First-principles data

The complex formed by a La substitutional on Hf and a Si substitutional on Hf in o-hafnium oxide (Pca2₁) (charge 0, spin 1/2, about C1 symmetry, nucleus: O with 3 Hf at 2.06 to 2.12 Å, 2.56 Å from the atom with the most spin) was studied in hybrid DFT (HSE06) (remark: a lower, rearranged state exists; the electron may be partly the host's own), where its isotropic ¹⁷O HFCC equals -8.47 MHz, its ¹⁷O dipolar hyperfine coupling T (A∥ = a_iso + 2T) equals -8.13 MHz, its ¹⁷O quadrupolar coupling constant CQ equals 1.69 MHz, its EFG asymmetry parameter η equals 0.50, its spin-up minus spin-down electron count in the atom's Voronoi cell equals 0.045 electrons and its s-projected spin magnetization within the atom's PAW sphere equals 0.001 electrons.
The complex formed by a Si substitutional on Y and a Si substitutional on Y in cubic yttrium oxide (charge +1, spin 1/2, on the Y site with 6 O at a mean 2.28 Å and the Y site with 6 O at a mean 2.28 Å, about C1 symmetry, nucleus: O with 4 Y at 2.20 to 2.33 Å, 3.99 Å from the atom with the most spin) was studied in r2SCAN on HSE06 geometries (remark: this charge is never the stable one; in a test radical the isotropic part was over 25% off the all-electron value), where its isotropic ¹⁷O HFCC equals -15.3 MHz and its ¹⁷O dipolar hyperfine coupling T (A∥ = a_iso + 2T) equals -2.86 MHz.
Within PBEsol on HSE06 geometries, the complex formed by a Cu substitutional on Zn and a N substitutional on O in B4 zinc oxide (charge -1, spin 1/2, about C3v symmetry, nucleus: O with 3 Zn at 1.95 Å and 1 Cu at 2.04 Å, 2.04 Å from the atom with the most spin, mean of 3 alike) is found to have an isotropic ¹⁷O HFCC of -8.79 MHz, a ¹⁷O dipolar hyperfine coupling T (A∥ = a_iso + 2T) of -6.31 MHz, a ¹⁷O quadrupolar coupling constant CQ of 0.76 MHz and a spin-up minus spin-down electron count in the atom's Voronoi cell of 0.038 electrons.
The complex formed by a F substitutional on O and a Mg substitutional on Zr in monoclinic zirconia (charge 0, spin 1/2, on the O site with 3 Zr at a mean 2.09 Å, about C1 symmetry, nucleus: O with 3 Zr at 2.05 to 2.21 Å, 2.66 Å from the atom with the most spin) was studied in r2SCAN on HSE06 geometries (remark: this charge is never the stable one; in a test radical the isotropic part was over 25% off the all-electron value), where its isotropic ¹⁷O HFCC equals -16.8 MHz and its ¹⁷O dipolar hyperfine coupling T (A∥ = a_iso + 2T) equals -13.2 MHz.
Ga on In's site next to Zn on In's site in bixbyite In2O3 (Ia-3) (charge 0, spin 1/2, on the In site with 6 O at a mean 2.18 Å and the In site with 6 O at a mean 2.19 Å, about C1 symmetry, nucleus: O with 1 Ga at 1.97 Å and 2 In at 2.20 to 2.23 Å, 2.74 Å from the atom with the most spin) was studied in PBEsol on HSE06 geometries (remark: a lower, rearranged state exists), where its isotropic ¹⁷O HFCC equals -2.48 MHz, its ¹⁷O dipolar hyperfine coupling T (A∥ = a_iso + 2T) equals -11.8 MHz, its ¹⁷O quadrupolar coupling constant CQ equals -2.38 MHz and its spin-up minus spin-down electron count in the atom's Voronoi cell equals 0.075 electrons.
The complex formed by a Na substitutional on Sr and a Na substitutional on Sr in tetragonal strontium titanate (I4/mcm) (charge -1, spin 1/2, about C1 symmetry, nucleus: O with 2 Ti at 2.07 Å and 2 Sr at 2.75 to 2.79 Å, with the most spin) was studied in PBEsol on HSE06 geometries (remark: this charge is never the stable one; some of the distortion may be the host's own), where its isotropic ¹⁷O HFCC equals -15.6 MHz, its ¹⁷O dipolar hyperfine coupling T (A∥ = a_iso + 2T) equals -61.3 MHz, its ¹⁷O quadrupolar coupling constant CQ equals -6.18 MHz and its spin-up minus spin-down electron count in the atom's Voronoi cell equals 0.422 electrons.
The complex formed by a Zn substitutional on Ga and an O vacancy in β-gallium oxide (charge 0, spin 1/2, on the O site with 3 Ga at a mean 1.91 Å and the Ga site with 6 O at a mean 2.00 Å, about C1 symmetry, nucleus: O with 3 Ga at 1.88 to 2.03 Å and 1 Zn at 2.16 Å, 4.27 Å from the atom with the most spin) was studied in DD-PBE0 on HSE06 geometries (remark: this charge is never the stable one), where its isotropic ¹⁷O HFCC equals -17.9 MHz, its ¹⁷O dipolar hyperfine coupling T (A∥ = a_iso + 2T) equals -1.98 MHz, its ¹⁷O quadrupolar coupling constant CQ equals -3.24 MHz and its spin-up minus spin-down electron count in the atom's Voronoi cell equals 0.014 electrons.
Within hybrid DFT (HSE06), a Cd substitutional on Al in α-alumina (charge 0, spin 1/2, about C1 symmetry, nucleus: O with 3 Al at 1.87 to 2.01 Å and 1 Cd at 2.18 Å, with the most spin) is found to have an isotropic ¹⁷O HFCC of -40.7 MHz, a ¹⁷O dipolar hyperfine coupling T (A∥ = a_iso + 2T) of -50.3 MHz, a ¹⁷O quadrupolar coupling constant CQ of -4.85 MHz, an EFG asymmetry parameter η of 0.59, a spin-up minus spin-down electron count in the atom's Voronoi cell of 0.299 electrons and a s-projected spin magnetization within the atom's PAW sphere of 0.007 electrons.
The complex formed by a P substitutional on Si and a Si antisite on the Hf site in zircon-type hafnium silicate (charge 0, spin 1/2, about C1 symmetry, nucleus: O with 2 Si at 1.66 to 1.78 Å and 1 Hf at 2.36 Å, 1.78 Å from the atom with the most spin) was studied in PBEsol on HSE06 geometries, where its isotropic ¹⁷O HFCC equals -98.8 MHz, its ¹⁷O dipolar hyperfine coupling T (A∥ = a_iso + 2T) equals -7.55 MHz, its ¹⁷O quadrupolar coupling constant CQ equals -4.62 MHz and its spin-up minus spin-down electron count in the atom's Voronoi cell equals 0.055 electrons.
Within r2SCAN on HSE06 geometries, a Mn substitutional on Hf in HZO (Pc) (polar orthorhombic phase, Hf and Zr in alternate (001) planes, charge -1, spin 2, about C1 symmetry, nucleus: O with 2 Zr at 2.07 to 2.17 Å, 1 Hf at 2.15 Å and 1 Mn at 2.44 Å, 2.44 Å from the atom with the most spin) (remark: in a test radical the isotropic part was over 25% off the all-electron value) is found to have an isotropic ¹⁷O HFCC of -7.75 MHz and a ¹⁷O dipolar hyperfine coupling T (A∥ = a_iso + 2T) of -1.84 MHz.
Within r2SCAN on HSE06 geometries, Al on Si's site next to O on N's site in Si2N2O (Cmc21) (charge +1, spin 1/2, about C1 symmetry, nucleus: O with 2 Si at 1.73 Å and 1 Al at 1.85 Å, part of the defect, 2.89 Å from the atom with the most spin) (remark: in a test radical the isotropic part was over 25% off the all-electron value) is found to have an isotropic ¹⁷O HFCC of 1.46 MHz and a ¹⁷O dipolar hyperfine coupling T (A∥ = a_iso + 2T) of -0.17 MHz.
The complex formed by a F substitutional on O and a F substitutional on O in rock-salt magnesium oxide (charge +1, spin 1/2, about D2h symmetry, nucleus: O with 6 Mg at 2.09 to 2.14 Å, 2.09 Å from the atom with the most spin, mean of 4 alike) was studied in hybrid DFT (HSE06) (remark: this charge is never the stable one), where its isotropic ¹⁷O HFCC equals -81.5 MHz, its ¹⁷O dipolar hyperfine coupling T (A∥ = a_iso + 2T) equals -2.86 MHz, its spin-up minus spin-down electron count in the atom's Voronoi cell equals 0.034 electrons, its s-projected spin magnetization within the atom's PAW sphere equals 0.009 electrons and its l = 1 component of the spin population in the atom's PAW sphere equals 0.012 electrons.
The complex formed by a Hf substitutional on Ge and H in an interstitial position in α-quartz germanium dioxide (charge 0, spin 1/2, about C1 symmetry, nucleus: O with 2 Ge at 1.73 to 1.80 Å, 1.8 Å from the atom with the most spin) was studied in r2SCAN on HSE06 geometries (remark: this charge is never the stable one; in a test radical the isotropic part was over 25% off the all-electron value), where its isotropic ¹⁷O HFCC equals -102 MHz and its ¹⁷O dipolar hyperfine coupling T (A∥ = a_iso + 2T) equals -24.8 MHz.
Within PBEsol on HSE06 geometries, the complex formed by a Ga substitutional on Si and a Zr substitutional on Si in quartz (silica) (P3₂21) (charge 0, spin 1/2, about C1 symmetry, nucleus: O with 1 Si at 1.61 Å and 1 Ga at 1.80 Å, 2.46 Å from the atom with the most spin) (remark: HSE06, which gave the structure, may spread the hole too far) is found to have an isotropic ¹⁷O HFCC of -18.5 MHz, a ¹⁷O dipolar hyperfine coupling T (A∥ = a_iso + 2T) of -40.2 MHz, a ¹⁷O quadrupolar coupling constant CQ of -2.96 MHz and a spin-up minus spin-down electron count in the atom's Voronoi cell of 0.252 electrons.
Al on Si's site next to a vacancy of O in ZrSiO4 (I41/amd) (charge +2, spin 1/2, about C1 symmetry, nucleus: O with 1 Si at 1.62 Å and 2 Zr at 2.14 to 2.28 Å, 2.61 Å from the atom with the most spin) was studied in r2SCAN on HSE06 geometries (remark: in a test radical the isotropic part was over 25% off the all-electron value), where its isotropic ¹⁷O HFCC equals -12.2 MHz and its ¹⁷O dipolar hyperfine coupling T (A∥ = a_iso + 2T) equals -6.70 MHz.
A Mn substitutional on La in hexagonal lanthanum oxide (P3̄m1) (charge -1, spin 5/2, about C3v symmetry, nucleus: O with 5 La at 2.43 to 2.81 Å, 3.4 Å from the atom with the most spin, mean of 3 alike) was studied in r2SCAN on HSE06 geometries (remark: in a test radical the isotropic part was over 25% off the all-electron value), where its isotropic ¹⁷O HFCC equals -1.10 MHz and its ¹⁷O dipolar hyperfine coupling T (A∥ = a_iso + 2T) equals -0.53 MHz.